| compound | case | functional | remark | result |
|---|---|---|---|---|
| bare anatase TiO2(101) | surface Ti atom (bonded to 5 O, and to O of the adsorbate; 0.7 Å below the adsorbate-free surface's top heavy atom) beside intact adsorbed iPrOH, coverage 0.86 per nm² | r²SCAN ΔSCF on r²SCAN+rVV10 geometries | its calibration, in a metal, may not carry over; less sure for a transition metal in a compound | Ti 2p3/2 core ionization energy (relative to the vacuum level of the surface with no adsorbate, calibrated using one experimental peak) 463.44 eV |
| clean (001)-oriented C54 TiSi2 surface | surface Ti atom (bonded to H and 7 Si, and to C of the adsorbate; level with the adsorbate-free surface's top heavy atom) beside intact adsorbed SiH3(NiPr2), coverage 0.64 × 10¹⁴ cm⁻² | r²SCAN ΔSCF on r²SCAN+rVV10 geometries | its lab check passed, but had no case like this; the thin slab distorts; the surface is metastable, as it has a lower form; its calibration, in a metal, may not carry over; a bond of the surface opens | Ti 2p3/2 core-level binding energy (CLBE, Fermi-level reference, aligned to one measured peak) 453.90 eV |